MgCr2O4 (Cmcm) by r2SCAN+U => Cr–O nearest-neighbor distance 1.95 Å, Mg–O nearest-neighbor distance 2.02 Å